First-principles data

Task: estimate the PBEsol result for an yttrium-for-aluminum substitution in β-nickel monoaluminide (remark: not checked against measurements).
Answer: V<sub>rel</sub> 13.9 Å3, rate of change of formation energy with (001) in-plane biaxial tensile strain -104 meV/% and strain derivative of the defect formation energy under uniaxial tension along [100] -31 meV/%

Q: What does DD-r2SCAN give for a phosphorus vacancy in indium monophosphide (InP) (most stable configuration of each charge state)?
A: The relaxation volume in charge state +3 with the Fermi level at the valence band maximum is 28.1 Å3, the trace of the relaxation volume tensor for q = +3, E<sub>F</sub> at the CBM is 70.2 Å3, the linear strain dependence of the formation energy under in-plane biaxial tension on (001), defect charge +3, Fermi level pinned at the valence band edge is -113 meV/% and the linear coefficient of E<sub>f</sub>(ε) for uniaxial stress in the [110] direction, ε > 0 in tension, charge state +3, ε<sub>F</sub> at the VBM is -56 meV/%.

Q: What does HSE06 give for a pair made of an oxygen-for-carbon substitution and a carbon vacancy in 3C-carborundum (most stable configuration of each charge state) (remark: not checked against measurements)?
A: The relaxation volume in charge state +1 with the Fermi level at the valence band maximum is -2.5 Å3, the trace of the relaxation volume tensor for q = +1, E<sub>F</sub> at the CBM is -2.9 Å3, the biaxial strain coefficient of the defect formation energy ((001) plane, tensile positive), lowest value over all orientations, charge state +1, Fermi energy at the valence-band edge is 10 meV/%, the maximum dE_f/dε over defect orientations for biaxial tensile strain in the (001) plane, q = +1, E<sub>F</sub> at the VBM is 68 meV/%, the dE_f/dε for uniaxial stress ∥ [110] (ε > 0 in tension, q = +1, E<sub>F</sub> = E<sub>VBM</sub>, min. over orientations) is -109 meV/% and the maximum strain derivative of the defect formation energy over orientations, uniaxial tension along [110], charge state +1, Fermi level at the VBM is 180 meV/%.

Q: What does DD-r2SCAN give for a pair made of a nitrogen-for-oxygen substitution and an oxygen vacancy in C-type yttrium sesquioxide (most stable configuration of each charge state) (remark: not checked against measurements)?
A: The relaxation volume in charge state +1 with the Fermi level at the valence band maximum is 4.1 Å3, the trace of the relaxation volume tensor for q = +1, E<sub>F</sub> at the CBM is 8.8 Å3, the biaxial strain coefficient of the defect formation energy ((001) plane, tensile positive), lowest value over all orientations, charge state +1, Fermi energy at the valence-band edge is -62 meV/%, the maximum dE_f/dε over defect orientations for biaxial tensile strain in the (001) plane, q = +1, E<sub>F</sub> at the VBM is 1 meV/%, the dE_f/dε for uniaxial stress ∥ [110] (ε > 0 in tension, q = +1, E<sub>F</sub> = E<sub>VBM</sub>, min. over orientations) is -48 meV/% and the maximum strain derivative of the defect formation energy over orientations, uniaxial tension along [110], charge state +1, Fermi level at the VBM is 34 meV/%.

Q: What does RPBE give for a phosphorus-for-tantalum substitution in θ-tantalum(III) nitride (remark: not checked against measurements)?
A: The V<sub>rel</sub> is 0.5 Å3, the local moment of the impurity atom is 0.0 Bohr magnetons, the ΔM<sub>tot</sub> (defective minus pristine cell) is 0.0 Bohr magnetons, the rate of change of formation energy with (001) in-plane biaxial tensile strain is -13 meV/%, the strain derivative of the defect formation energy for uniaxial stress along [100] (tensile strain positive), minimum over defect orientations is -13 meV/% and the strain sensitivity of the defect formation energy under [100] uniaxial tensile stress, signed maximum over orientations is 0 meV/%.

Task: estimate the HSE06 result for N on O's site next to Ti on Hf's site in monoclinic HfO2 in P21/c (in its lowest form at each charge) (remark: not checked against measurements).
Answer: relaxation volume in charge state +2 with the Fermi level at the valence band maximum -2.6 Å3 and trace of the relaxation volume tensor for q = +2, E<sub>F</sub> at the CBM -2.5 Å3

Task: estimate the DD-r2SCAN result for a pair made of a gallium-for-aluminum substitution and an oxygen-for-nitrogen substitution in aluminium nitride (AlN) (most stable configuration of each charge state) (remark: not checked against measurements).
Answer: relaxation volume in charge state +1 with the Fermi level at the valence band maximum 1.1 Å3, trace of the relaxation volume tensor for q = +1, E<sub>F</sub> at the CBM 8.1 Å3, linear strain dependence of the formation energy under in-plane biaxial tension on (001), defect charge +1, Fermi level pinned at the valence band edge 85 meV/%, dE_f/dε for uniaxial stress ∥ [100] (ε > 0 in tension, q = +1, E<sub>F</sub> = E<sub>VBM</sub>, min. over orientations) 29 meV/% and maximum strain derivative of the defect formation energy over orientations, uniaxial tension along [100], charge state +1, Fermi level at the VBM 33 meV/%

Task: estimate the HSE06 result for a boron-for-silicon substitution in β-trisilicon tetranitride in No. 176 (most stable configuration of each charge state) (remark: not checked against measurements).
Answer: relaxation volume in charge state -1 with the Fermi level at the valence band maximum -7.1 Å3, trace of the relaxation volume tensor for q = -1, E<sub>F</sub> at the CBM -9.3 Å3, linear strain dependence of the formation energy under in-plane biaxial tension on (001), defect charge -1, Fermi level pinned at the valence band edge 187 meV/%, dE_f/dε for uniaxial stress ∥ [100] (ε > 0 in tension, q = -1, E<sub>F</sub> = E<sub>VBM</sub>, min. over orientations) 51 meV/% and maximum strain derivative of the defect formation energy over orientations, uniaxial tension along [100], charge state -1, Fermi level at the VBM 60 meV/%

Q: What does DD-r2SCAN give for In on Si's site next to a vacancy of Si in diamond cubic Si in Fd-3m (in its lowest form at each charge)?
A: The defect relaxation volume for q = 0 is -11.7 Å3, the lowest (most negative or least positive) strain derivative of the formation energy among defect orientations, (001) biaxial tension, q = 0 is 83 meV/%, the upper bound over defect orientations of the formation energy change per unit tensile biaxial strain in the (001) plane, defect charge 0 is 109 meV/%, the strain derivative of the defect formation energy for uniaxial stress along [110] (tensile strain positive), charge state 0, minimum over defect orientations is -27 meV/% and the dE_f/dε for uniaxial stress ∥ [110] (ε > 0 in tension, q = 0, max. over orientations) is 104 meV/%.

Task: estimate the r2SCAN result for a substitutional tungsten impurity in copper (Cu) (remark: the same calculation in PBEsol missed its lab check).
Answer: V<sub>rel</sub> 5.9 Å3, rate of change of formation energy with (111) in-plane biaxial tensile strain -77 meV/% and strain derivative of the defect formation energy under uniaxial tension along [100] -10 meV/%

Q: What does DD-r2SCAN give for N on O's site in ZrSiO4 in I41/amd (in its lowest form at each charge) (remark: not checked against measurements)?
A: The relaxation volume in charge state -1 with the Fermi level at the valence band maximum is 3.3 Å3, the trace of the relaxation volume tensor for q = -1, E<sub>F</sub> at the CBM is -1.0 Å3, the linear strain dependence of the formation energy under in-plane biaxial tension on (001), defect charge -1, Fermi level pinned at the valence band edge is -45 meV/%, the dE_f/dε for uniaxial stress ∥ [100] (ε > 0 in tension, q = -1, E<sub>F</sub> = E<sub>VBM</sub>, min. over orientations) is -22 meV/% and the maximum strain derivative of the defect formation energy over orientations, uniaxial tension along [100], charge state -1, Fermi level at the VBM is -20 meV/%.

Task: estimate the r2SCAN result for N on B's site in BN in F-43m (in its lowest form at each charge) (remark: not checked against measurements).
Answer: defect relaxation volume for q = 0 2.0 Å3, strain derivative of the formation energy in charge state 0 under tensile biaxial strain in the (001) plane -76 meV/%, strain derivative of the defect formation energy for uniaxial stress along [110] (tensile strain positive), charge state 0, minimum over defect orientations -137 meV/% and dE_f/dε for uniaxial stress ∥ [110] (ε > 0 in tension, q = 0, max. over orientations) 61 meV/%

Q: What does r2SCAN give for Fe on Si's site in TiSi2 in Fddd (with a the shortest axis and c the longest)?
A: The relaxation volume V<sub>rel</sub> calculated with a supercell of 192 lattice sites is 2.3 Å3, the shortest defect–Si distance is 2.52 angstrom, the distance of the Fe defect atom from the centre of its site is 0.11 angstrom, the net atomic charge of the Fe defect atom from Bader analysis is -0.09 e and the local magnetic moment of the Fe defect atom, positive when parallel to the cell's total moment is 2.71 Bohr magnetons.

Task: estimate the HSE06 result for a pair made of a nitrogen-for-oxygen substitution and hydrogen at an interstitial site in monoclinic gallium sesquioxide (most stable configuration of each charge state) (remark: the pair may not be bound; not checked against measurements).
Answer: relaxation volume in charge state +3 with the Fermi level at the valence band maximum 7.9 Å3 and trace of the relaxation volume tensor for q = +3, E<sub>F</sub> at the CBM 30.1 Å3

Q: What does RPBE give for a vacancy of Rh in Rh in Fm-3m (remark: the same calculation in PBEsol missed its lab check)?
A: The V<sub>rel</sub> is -4.9 Å3, the rate of change of formation energy with (111) in-plane biaxial tensile strain is 108 meV/% and the strain derivative of the defect formation energy under uniaxial tension along [100] is 29 meV/%.

Q: What does r2SCAN give for an aluminum antisite on the osmium site in Os<sub>2</sub>Al<sub>3</sub> in No. 139?
A: The relaxation volume V<sub>rel</sub> calculated with a supercell of 125 lattice sites is 3.6 Å3 and the Q<sub>Bader</sub>(Al), antisite is 0.85 e.

Task: estimate the r2SCAN result for carbon at an interstitial site in ruthenium monosilicide (RuSi) in No. 221.
Answer: relaxation volume V<sub>rel</sub> calculated with a supercell of 216 lattice sites 11.5 Å3, shortest defect–Si distance 1.79 angstrom and net atomic charge of the C defect atom from Bader analysis -2.06 e

Q: What does DD-r2SCAN give for a manganese-for-silicon substitution in sinoite (disilicon dinitride oxide) (most stable configuration of each charge state) (remark: not checked against measurements)?
A: The relaxation volume in charge state -1 with the Fermi level at the valence band maximum is 10.3 Å3 and the trace of the relaxation volume tensor for q = -1, E<sub>F</sub> at the CBM is 0.2 Å3.

Task: estimate the RPBE result for a beryllium-for-scandium substitution in L12 scandium trialuminide in No. 221 (remark: not checked against measurements).
Answer: V<sub>rel</sub> -4.5 Å3, lowest (most negative or least positive) strain derivative of the formation energy among defect orientations, (001) biaxial tension 31 meV/%, upper bound over defect orientations of the formation energy change per unit tensile biaxial strain in the (001) plane 47 meV/%, strain derivative of the defect formation energy for uniaxial stress along [100] (tensile strain positive), minimum over defect orientations 6 meV/% and strain sensitivity of the defect formation energy under [100] uniaxial tensile stress, signed maximum over orientations 19 meV/%

Task: estimate the DD-r2SCAN result for a zinc self-interstitial in indium gallium zinc oxide (InGaZnO<sub>4</sub>) in No. 10 (ordered cation sublattice, most stable configuration taken separately for each charge state) (remark: the same atoms are lower as another defect; not checked against measurements).
Answer: relaxation volume in charge state +2 with the Fermi level at the valence band maximum 19.5 Å3, trace of the relaxation volume tensor for q = +2, E<sub>F</sub> at the CBM 26.8 Å3, linear strain dependence of the formation energy under in-plane biaxial tension on (001), defect charge +2, Fermi level pinned at the valence band edge 179 meV/% and linear coefficient of E<sub>f</sub>(ε) for uniaxial stress in the [100] direction, ε > 0 in tension, charge state +2, ε<sub>F</sub> at the VBM 7 meV/%

Q: What does r2SCAN give for a pair made of a carbon-for-aluminum substitution and a nitrogen-for-oxygen substitution in alpha-aluminum(III) oxide (most stable configuration of each charge state) (remark: not checked against measurements)?
A: The defect relaxation volume for q = 0 is 0.9 Å3, the strain derivative of the formation energy in charge state 0 under tensile biaxial strain in the (001) plane is 111 meV/%, the strain derivative of the defect formation energy for uniaxial stress along [100] (tensile strain positive), charge state 0, minimum over defect orientations is 24 meV/% and the dE_f/dε for uniaxial stress ∥ [100] (ε > 0 in tension, q = 0, max. over orientations) is 50 meV/%.

Q: What does HSE06 give for a vacancy of Ge next to interstitial H in alpha-quartz GeO2 in P3121 (in its lowest form at each charge) (remark: not checked against measurements)?
A: The defect relaxation volume for q = 0 is -11.2 Å3.

Task: estimate the HSEsol result for a pair made of an aluminum-for-zinc substitution and a zinc vacancy in zinc monoxide (ZnO) (most stable configuration of each charge state) (remark: not checked against measurements).
Answer: relaxation volume in charge state +1 with the Fermi level at the valence band maximum 1.0 Å3, trace of the relaxation volume tensor for q = +1, E<sub>F</sub> at the CBM 3.4 Å3, linear strain dependence of the formation energy under in-plane biaxial tension on (001), defect charge +1, Fermi level pinned at the valence band edge 5 meV/%, dE_f/dε for uniaxial stress ∥ [100] (ε > 0 in tension, q = +1, E<sub>F</sub> = E<sub>VBM</sub>, min. over orientations) -7 meV/% and maximum strain derivative of the defect formation energy over orientations, uniaxial tension along [100], charge state +1, Fermi level at the VBM 6 meV/%

Task: estimate the r2SCAN result for chlorine at an interstitial site in Al<sub>3</sub>Lu in No. 221 (remark: a host atom left its site as it relaxed).
Answer: relaxation volume V<sub>rel</sub> calculated with a supercell of 216 lattice sites 32.6 Å3 and shortest defect–Al distance 2.76 angstrom